Computed values

Formula  Symmetry  Method  Total magnetic moment per atom [μ_B/atom]
Pt2AuGa  P4/nmm  r2SCAN  0.00